DFT results

| compound | system | theory | remark | instantaneous E$_{k}$ of Cl in the surface-normal direction at 10.3 fs [eV] | instantaneous E$_{k}$ of Cl in the surface-normal direction at 19.3 fs [eV] | instantaneous E$_{k}$ of Cl in the surface-normal direction at 29.8 fs [eV] | instantaneous E$_{k}$ of Cl in the surface-normal direction at 41.8 fs [eV] | instantaneous E$_{k}$ of Cl in the surface-normal direction at 56.8 fs [eV] | instantaneous E$_{k}$ of Cl in the surface-normal direction at 71.8 fs [eV] |
|---|---|---|---|---|---|---|---|---|---|
| reconstructed OH-terminated amorphous InGaZnO$_{4}$ surface with 3.4 HCl/nm² added | recoil ejection of Cl from the surface, kick along the outward normal to the Cl atom, which has 1 Cl-Zn bond to the surface and is outermost, 1.16 nm² cell at 0 K, one trajectory after a recoil of 5.656 eV | r2SCAN molecular dynamics | the fragment may still share charge with the slab where its flight was stopped; a learned potential made the glass | 5.18 | 4.41 | 3.54 | 2.74 | 2.04 | 1.57 |